DFT results

compound, symmetry, case, method, remark, result
cubic La2O3, -, aluminum interstitial, DD-RSH-CAM, this charge state isn't settled, d_NN(Al–O) at q = +3 1.75 Å; d_NN(Al–O) at q = +1 1.79 Å
a-In–Ga–Zn–O with cation ratio In:Ga:Zn = 5:1:3, -, "O atom (bonded to 3 In and 1 Zn; 2.77 Å from the defect) at an O vacancy holding one H (charge -1; as H on metal; the missing O was bonded to 3 In and 1 Zn; nearest metals In at 1.6 Å, In at 2.0 Å, Zn at 2.1 Å, In at 2.7 Å and In at 3.4 Å)", r2SCAN, "not checked against measurements; a learned potential made the glass; it may ionize in a larger cell; metals trap two of the electrons, and in HSE06 such forms are almost never as stable as charge +1; without the cell's charged background, about 0.2 eV higher per unit of positive charge; with the core hole its sign may differ", initial-state O 1s core-level binding energy shift relative to the O average in the defect-free film -0.02 eV; initial-state oxygen 1s core-electron binding energy minus that of the same atom without the defect -0.07 eV
a-In–Ga–Zn–O with cation ratio In:Ga:Zn = 2:3:1, -, "O atom (bonded to 2 In and 2 Zn; 3.14 Å from the defect) at an O vacancy with one H 2.5 Å away (charge -1; as H on metal; the missing O was bonded to 2 Ga and 1 Zn; the metals nearest to the vacant site are Ga at 1.4 Å, Zn at 1.6 Å, Ga at 2.9 Å, Ga at 3.4 Å and Zn at 3.4 Å)", LAK on r2SCAN geometries, "such values missed their lab check; a learned potential made the glass; metals trap two of the electrons, and in HSE06 such forms are almost never as stable as charge +1", NQCC C_Q for ¹⁷O -2.15 MHz
"W(CO)6 adsorbed on W(110), with half a layer of O in threefold hollows (2×1)", -, "coverage 0.88 per nm², reacted: split into WC5O5 (on W) and CO (on W), 1 W-C bond opened", r2SCAN+rVV10, not checked against measurements; other products may be lower, reactive adsorption energy relative to the gas-phase molecule (negative = exothermic) -1.39 eV
amorphous Ga-Zn oxide (Ga:Zn = 1:5), -, "O atom (bonded to 1 Ga and 3 Zn; 3.47 Å from the defect) at interstitial H (charge +1; as a hydroxyl; nearest metals Zn at 2.4 Å, Zn at 2.4 Å, Zn at 2.5 Å, Zn at 2.6 Å and Zn at 2.8 Å)", LAK on r2SCAN geometries, such values missed their lab check; a learned potential made the glass; includes a lasting rearrangement of the glass, NQCC C_Q for ¹⁷O 2.65 MHz
Ge4SeS3, "P-1, No. 2", "substitutional tantalum on the germanium site, atomically ordered alloy, substitution at the 2i Wyckoff site, 3 neighbouring S atoms, average site–S distance 2.44 Å", HSE06, -, "zero-phonon line energy E_ZPL for capture of an electron by the defect with charge +1 0.89 eV; relaxation energy E_rel (electron capture, initial charge +1) 0.22 eV; mean phonon energy ħω for electron capture at q = +1 26 meV; lower bound on the Huang–Rhys factor S for electron capture in charge state +1 8.5; classical ΔE_b for nonradiative electron capture at charge +1 0.53 eV; vertical emission energy for radiative electron capture by the +1 state 0.68 eV"
GaAs, -, "tungsten interstitial, charge state +2, S = 1, approximately C_3v symmetry", r2SCAN on HSE06 geometries, -, sum of As atomic spin populations 0.48 electrons; sum of Ga atomic spin populations 0.14 electrons; sum of W atomic spin populations 1.38 electrons
ZnF2(110), -, "ligand transfer F* + SiCl3(CH3) → Cl* + SiFCl2(CH3), which hands Cl to a top Zn atom (originally bonded to 5 F), 1.65 nm² cell", r2SCAN+rVV10, -, "ZPE(TS) − ZPE(adsorbed state) 0.00 eV; ΔZPE of the transition state relative to the separated reactants 0.01 eV; ΔZPE of adsorption before reaction 0.02 eV; zero-point energy correction to the reaction energy, from separated reactants to separated products 0.00 eV"
rutile SnO2, -, "substitutional carbon on the oxygen site, charge +3, spin 1/2, about C1 symmetry, nucleus: O with 1 C at 1.38 Å and 2 Sn at 2.25 to 2.29 Å, 1.38 Å from the atom with the most spin", HSE06, "this charge is never the stable one; a lower, rearranged state exists", smallest-magnitude principal value of the ¹⁷O hyperfine tensor 4.00 MHz; intermediate-magnitude principal value of the ¹⁷O hyperfine tensor 4.79 MHz; principal component of A(¹⁷O) with the largest absolute value -20.9 MHz; core-polarization contribution to the ¹⁷O isotropic hyperfine coupling constant 5.36 MHz
non-crystalline Ga2O3, -, "Ga atom (bonded to 4 O; 3.44 Å from the defect) at interstitial H (charge -1; as H on metal; nearest metals Ga at 1.6 Å, Ga at 1.8 Å, Ga at 3.3 Å, Ga at 3.3 Å and Ga at 3.4 Å)", r2SCAN, such values missed their lab check; a learned potential made the glass; usually not the lowest form at this charge, ⁷¹Ga quadrupole coupling constant (C_Q) -13.4 MHz; EFG tensor asymmetry 0.32
tetragonal SrTiO3, -, "substitutional silver on the titanium site, charge -1, spin 1, about C1 symmetry, nucleus: Ti with 6 O at 1.84 to 2.06 Å, 3.9 Å from the atom with the most spin, mean of 3 alike", DD-PBE0 on HSE06 geometries, hardly checked against measurements for such a metal; some of the distortion may be the host's own, A_iso(⁴⁷Ti) -5.61 MHz; dipolar hyperfine constant T for ⁴⁷Ti (A∥ = a_iso + 2T) -0.99 MHz
3C-SiC, F-43m, "Ta migration by the interstitial mechanism, path: the lowest for long-range travel, charge +4", HSE06, not checked against measurements, "migration energy barrier 2.40 eV; pressure derivative of the migration barrier, dE_m/dP 1.3 Å^3; strain derivative of the migration barrier for biaxial strain in the (001) plane (tensile positive), minimum over orientations -112 meV/%; strain derivative of the migration barrier for biaxial strain in the (001) plane (tensile positive), maximum over orientations 39 meV/%; minimum strain derivative of the migration barrier over orientations, uniaxial stress along [110] (tensile strain positive) -75 meV/%; largest (most positive) strain coefficient of the migration energy among orientations, under uniaxial tension along [110] 56 meV/%"
wurtzite AlN, P63mc, "Ge on Al's site next to Hf on Al's site, charge -1, spin 1/2, about Cs symmetry, nucleus: Al with 4 N at 1.86 to 1.90 Å, 3.33 Å from the atom with the most spin, mean of 2 alike", r2SCAN on HSE06 geometries, the isotropic part lacks core polarization, ²⁷Al isotropic hyperfine coupling constant 26.4 MHz; ²⁷Al dipolar hyperfine coupling b (A_∥ = a_iso + 2b) 1.53 MHz
zincblende SiGe, -, "substitutional gold on the silicon site, ordered alloy, total magnetic moment 0 μB for q = -1 and 1 μB for q = -2", DD-r2SCAN, the spin is unsure; the same atoms are lower as another defect, generalised configuration coordinate offset ΔQ between the -1 and -2 charge states 1.93 amu^½ Å; maximum atomic displacement between charge states -1 and -2 0.08 Å
a-In-Zn-O (cation ratio In:Zn = 1:5), -, "O atom (of a hydroxyl; neighbours Zn at 1.97 Å (which has 5 O), Zn at 2.05 Å (5 O), Zn at 2.09 Å (5 O); H at 0.969 Å; 0.97 Å from the defect) at interstitial H (charge +1; as a hydroxyl; nearest metals Zn at 2.4 Å, Zn at 2.5 Å, Zn at 2.5 Å, Zn at 2.6 Å and Zn at 2.6 Å)", HSE06 ΔSCF on r2SCAN geometries, "a learned potential made the glass; includes a lasting rearrangement of the glass; without the cell's charged background, about 0.2 eV higher per unit of positive charge", O 1s core-level shift (CLS) from the mean O binding energy in the pristine film 1.27 eV
"O vacancy near the SiO2/GaN interface, polar faces of GaN", -, "3.0 Å into the amorphous SiO2 from interface 1, the Ga face, (0001), of GaN against SiO2, total charge 0, reaction: among the atoms of Si-Si + HF, a step that breaks Ga-F, Si-Si and O-H and forms Ga-H, Si-F and Si-F", HSE06, one path at one site in one model; not checked against measurements, energy of the initial state with respect to the neutral site plus free HF -0.97 eV; E_FS relative to neutral site + HF(g) -2.05 eV
Ni2Si, "Pnma, No. 62", "freestanding 0.74 nm (010) film, 4-atomic-layer film with current flowing along [001] at 300 K", RPBE on rescaled r2SCAN geometries, not checked against measurements, G_ball/W 6.86 G₀/nm; Sharvin conductance per unit cross section G_Sh/A 0.704 ×10¹⁵ S/m²; ballistic conductance per area normalized to the bulk value 1.20; conductivity relative to bulk at the same constant relaxation time 0.785
m-ZrO2, -, "hafnium interstitial, ground-state configuration along the migration path", PBEsol, a rival form or path lies close; not checked against measurements, "P_min (q = +2, E_F at VBM), lowest principal value of the elastic dipole tensor P_ij (P > 0 for expansion) 6.6 eV; middle principal elastic dipole moment at charge +2, Fermi level at VBM (sign convention: positive expands the crystal) 20.2 eV; maximum eigenvalue of the elastic dipole tensor P_ij for q = +2 and E_F = E_VBM (positive = expansive) 22.7 eV"
amorphous In-Ga-Zn oxide (In:Ga:Zn = 2:1:3), -, "In atom (bonded to 6 O; 3.31 Å from the defect) at interstitial H (charge -1; as H on metal; nearest metals Zn at 1.7 Å, Zn at 1.9 Å, Zn at 2.5 Å, Zn at 2.8 Å and Zn at 3.1 Å)", LAK on r2SCAN geometries, "such values missed their lab check, which had only other elements; a learned potential made the glass; usually not the lowest form at this charge; includes a lasting rearrangement of the glass", ¹¹⁵In nuclear quadrupole coupling constant (C_Q) -116 MHz
gaseous BMe2Ph, -, name: dimethyl(phenyl)borane, B2GP-PLYP-D3(BJ)//ωB97X-D3(BJ), not checked against measurements, vertical IE 9.21 eV; AIE 8.80 eV
"hydroxylated wurtzite ZnO(0001), with 5.6 bridging OH per nm²", -, "N atom (in C4H12GaN2; bonded to 2 C and Ga) of the adsorbed product of the step O-H* + Ga(NMe2)3 → O-Ga(NMe2)2* + HNMe2, coverage 0.92 per nm²", HSE06 ΔSCF on r2SCAN+rVV10 geometries, "its lab check passed, but had no case like this; the slab has an unscreened polarization field; the slab's own field lowers the top's lines by roughly 0.2 eV against the substrate's; the product may have lower forms", binding energy E_b of the nitrogen 1s level with respect to the vacuum level of the surface without adsorbates (calibrated to one measured line) 400.73 eV
bare iridium (111) substrate, -, "band of the scissor of CH2 bonded to C and Ir (one mode per cell) at the reacting site after the step ZnEt2 → ZnEt* + Et*, simulation cell of 1.0 nm²", r2SCAN+rVV10, such values missed their lab check in r2SCAN+rVV10; noisy force constants; the product may have lower forms, harm. freq. 1425 cm-1
rock salt Zn0.67Mg0.33O with Li on 8.33% of the cation sites and compensating vacancies on 4.17% of the O sites, -, "stress-free, one quasi-random Zn28Mg16Li4O46 cell", r2SCAN+rVV10, -, average Bader charge of Zn 1.30 e; average Bader charge of Mg 1.75 e; average Bader charge of Li 0.90 e; average Bader charge of O -1.48 e
corundum (Al2O3), -, "molybdenum interstitial, net magnetization 2 μB (q = +2), 1 μB (q = +1)", HISS, this method missed its lab check, (2+/+) thermodynamic transition level above the valence band edge 5.85 eV; (2+/+) thermodynamic transition level below the conduction band edge 3.60 eV
reaction Al(CH3)2(Cp)* → Al(CH3)(Cp)* + CH3* on Al-terminated Ni2Al3(10-11), -, -, harmonic transition-state theory on rev-vdW-DF2, this method missed its lab check on barriers, "log10 of the site-normalized backward rate constant in s⁻¹ at unit coverages, 300 °C 7.5; log10 of the reaction probability per gas-surface collision at 300 °C 0.0"
fourth transition state in the aqueous cleavage of the Ta-O bond of TaO(OH)2-OTaO(OH)2 (a cluster model of Ta2O5) by oxalic acid, -, "3 further explicit waters, etchant at 1 mol/L, a path on which the metal first binds the new group; at this point: Ta-O breaks", ωB97M-V/SMD//B3LYP-D4, -, Ta(central)–O(leaving) Wiberg index 0.04; IAO net charge q(Ta) of the central atom 1.96 e; IAO-derived partial atomic charge on the O being displaced -0.78 e
Pd on Ta's site in amorphous Ta39Al14N47, -, mean over sites, RPBE on r2SCAN geometries, not checked against measurements; a learned potential made the glass, E_sub with μ_Pd and μ_Ta set to the bulk elements 1.28 eV
2H-WSe2, "P63/mmc, No. 194", "substitutional chlorine on the selenium site, net magnetization 0 μB (q = +1), 1 μB (q = 0)", DD-r2SCAN, "from an extrapolated curve; such barriers missed their lab check, and real ones can be far lower", "electron capture barrier E_b (classical, CCD, initial charge state q = +1) 0.01 eV"
amorphous Ga-Zn oxide (Ga:Zn = 5:1), -, "O atom (bonded to 2 Ga and 1 Zn at 1.87 to 1.92 Å), defect-free, quenched sample 4", r2SCAN, such values missed their lab check; a learned potential made the glass, NQCC C_Q for ¹⁷O 5.33 MHz; EFG tensor asymmetry 0.28
gaseous W(vtms)(CO)4, -, name: tetracarbonyl(vinyltrimethylsilane)tungsten, B2GP-PLYP-D3(BJ)//ωB97X-D3(BJ), not checked against measurements, vertical IE 7.62 eV; first adiabatic ionization energy (cation relaxes to a rearranged structure) 7.40 eV; EA (vertical) 0.38 eV; adiabatic electron affinity EA_ad (anion undergoes rearrangement) 1.61 eV; anion vertical detachment energy (after anion rearrangement) 2.28 eV
interstitial Fe in a-SiN:H with 20 at.% H, -, "cell average, taking the minimum-energy configuration from each cell", PBEsol on r2SCAN geometries, not checked against measurements; the glass is a bond-switching model; the guest binds to a flaw of the glass in some cells, (2+/+) thermodynamic transition level above the valence band edge 0.91 eV
W2C, "P-31m, No. 162", "gold diffusion via vacancies, substitutional on the W site, paired with V_W", RPBE on r2SCAN geometries, the same calculation in r2SCAN missed its lab check, diffusion activation energy at constant vacancy concentration 2.67 eV